Computed values

According to r2SCAN+rVV10, SrCe4S8 [C2/m] has an energy of formation of -2.14 eV/atom.
According to r2SCAN, monoclinic Ag3Au4In2 [C2/m, #12] has an elastic constant (C44) of 22.2 GPa, an elastic constant (C55) of 18.5 GPa, an elastic constant (C66) of 32.3 GPa, an elastic constant (C15) of 12.6 GPa, an elastic constant (C25) of -7.0 GPa and an elastic constant (C35) of -12.0 GPa.